compound & case & theory & remark & result \\
\hline
V_O–H pair near the amorphous SiO2/1L MoS2 heterointerface & 1.8 Å from interface 1 on the amorphous SiO2 side & HSE06+D3(BJ) & one site in one model; includes a wider rearrangement of the stack; this method missed its lab check & transition level above valence band of monolayer MoS2 (+1/0) 1.65 eV \\
S_O near the a-HfO2/monolayer MoS2 interface & 5.5 Å from interface 2 in a-HfO2, coordinated by 3 Hf & HSE06+D3(BJ) & one site in one model; one charge is only metastable; not converged with the cell's size; its depth differs with its charge; this method missed its lab check & transition level above valence band of monolayer MoS2 (+2/+1) 2.42 eV; transition level below conduction band of monolayer MoS2 (+2/+1) -0.30 eV; transition level above valence band of amorphous HfO2 (+2/+1) 3.29 eV; transition level below conduction band of amorphous HfO2 (+2/+1) 2.26 eV \\